First-principles data

LDA predicts that FePdPt2 (space group P4/mmm) (+0.75% axial strain in the [110] direction) has a density of states N(E) averaged over approximately E_F ± 0.2 eV of 1.210 states/eV per atom and a max. atomic spin moment m_s of 3.077 Bohr magnetons.
PBEsol gives YWN3 (space group R3c) (-1% axial strain in the [11-20] direction) a lowest zone-centre optic mode frequency (negative when imaginary) of 106.9 cm⁻¹, an average high-frequency dielectric constant of 13.18 and a n_∞ (orientational average) of 3.631.